DFT results

1. the reaction Ru(CH2CHCHCH2)(PhEt)* → Ru(CH2CHCCH2)(PhEt)* + H* on Ru(10-15) precovered with 5.9 CO per nm², 1.69 nm² cell, PhEt: ethylbenzene: optB88-vdW//rev-vdW-DF2 (remark: the same calculation in rev-vdW-DF2 missed its lab check on clean surfaces' barriers; an adsorbed state may be short-lived) energy barrier for the surface reaction from the adsorbed initial state 0.74 eV
2. reaction CH₃C(O)OOH + SiF₃(SiH₂SiH₃) → CH₃COOH + SiF₃(OSiH₂SiH₃) in aqueous solution, 1 mol dm⁻³ in pure water, undissociated forms, no explicit solvent: ωB97M-V/SMD//B3LYP-D4 (remark: checked against only a few measurements) ΔrG(25 °C) -528.0 kJ mol⁻¹, electronic reaction energy -533.5 kJ mol⁻¹
3. O_i near the interface between amorphous Al₂O₃ and β-Ga₂O₃(2̄01), 4.2 Å into the β-Ga2O3 from interface 1, bonded to 2 O at charge +2, bonded to 3 Ga at charge -2, Fermi level at the VBM of β-Ga2O3, against O2 molecules: HISS (remark: one site in one model; not converged with the cell's size; not checked against measurements) formation energy of the defect with charge q = -2 9.98 eV
4. Al(CH₃)₃* on N(CH₃)₂-precovered Mo(321), 3.6 N(CH₃)₂ nm⁻², cell cross-section 1.11 nm^2: optB88-vdW//rev-vdW-DF2 (remark: the same calculation in rev-vdW-DF2 missed its lab check on clean surfaces; the layer rearranges into a higher form than its reference, and a lower one may exist; an adsorbed state may be short-lived; it may split as it lands) binding energy to the surface (negative if bound) -0.53 eV, E_ads − E_ads(clean surface), positive if weaker 1.84 eV
5. zinc blende Si₀.₅Ge₀.₅ (space group F4̄3m, cubic), vanadium interstitial, an ordered alloy, charge 0, spin 1/2, about C3v symmetry, nucleus: Ge with 4 Si at 2.38 to 2.40 Å, 4.91 Å from the atom with the most spin: DD-PBE0 on HSE06 geometries (remark: the ground state is unsure) integrated spin magnetization in the atom's Voronoi volume 0.025 electrons
6. Si (space group Fd-3m), Zr on Si's site at the perfect 60° dislocation, Burgers vector 1/2⟨110⟩, line along ⟨110⟩, glide plane (111), core structure: glide set, with a 5/7 ring and its core atoms paired along the line, one defect per 15.4 Å of line: r2SCAN (remark: this method missed its lab check) defect–dislocation binding energy at EF = EV + 0.21 eV, positive for attraction 1.70 eV, defect–dislocation binding energy at EF = EV + 0.34 eV, positive for attraction 1.69 eV
7. SiH2(NEt2)2 adsorbed on amorphous Al2O3 with 7.2 F per nm², coverage 0.45 per nm², intact: ωB97M-V//r²SCAN+rVV10 (remark: not checked against measurements; one small patch, and a learned potential made the glass; the surface is metastable, as it has a lower form) ΔE_ads (negative means binding) -2.00 eV
8. the reaction ScCp3(g) + SiHCl3(g) + 5/2 H2(g) → ScSi(s) + 3 CpH(g) + 3 HCl(g): RPBE//rev-vdW-DF2 (remark: this method missed its lab check, putting depositions too far uphill) electronic contribution to the reaction energy 2.95 eV, reaction free energy at 200 °C with each gas at 1 bar 1.72 eV, reaction free energy at 300 °C with each gas at 1 bar 1.45 eV, reaction free energy at 400 °C with each gas at 1 bar 1.18 eV